Simulation summary

Compound & Symmetry & Functional & Result \\
\hline
RhPt5Cu4 & P4/mmm & PET-OMat-S (machine-learned potential) & volume per atom 14.0 Å^3/atom \\
CdHgZn2Te4 & Pm & CAM-B3LYP & calculated E_gap 3.73 eV \\